First-principles data

Formula & System & Functional & Remark & Eckart κ(T) for the highest transition state at T = 100 °C & Eckart κ(T) for the highest transition state at T = 200 °C & Eckart κ(T) for the highest transition state at T = 300 °C & Eckart κ(T) for the highest transition state at T = 400 °C \\
\hline
the gas-phase oxidative addition RhH(CO)3 + SiHCl3 → RhH2(SiCl3)(CO)3 & - & ωB97M-V//ωB97X-D3(BJ) & - & 1 & 1 & 1 & 1 \\
gas-phase metathesis of Sn(CH$_{3}$)$_{4}$ with SiH$_{3}$N(CH$_{3}$)$_{2}$ to form Sn(N(CH$_{3}$)$_{2}$)(CH$_{3}$)$_{3}$ and SiH$_{3}$CH$_{3}$ & - & ωB97M-V//ωB97X-D3(BJ) & - & 1 & 1 & 1 & 1 \\
gas-phase oxidative addition Ru(Me-amd)2(CO) + N2H4 → Ru(Me-amd)2(NH2)2(CO) & Me-amd: N,N'-dimethylacetamidinate & ωB97M-V//ωB97X-D3(BJ) & spin-contaminated & 11 & 3.5 & 2.2 & 1.7 \\
InCl$_{3}$ + SiH(CH$_{3}$)$_{3}$ → InHCl$_{2}$ + SiCl(CH$_{3}$)$_{3}$ (gas-phase ligand exchange) & - & ωB97M-V//ωB97X-D3(BJ) & - & 1 & 1 & 1 & 1 \\